DFT results

Within r2SCAN+rVV10, a free-standing (-111) film of 2 cation layers cut from monoclinic (P21/c) HfO2 (bare) (remark: not checked against measurements) is found to have an interlayer spacing between cation layers 1 and 2 (numbered from the surface, averaged over both faces) of 3.161 angstrom.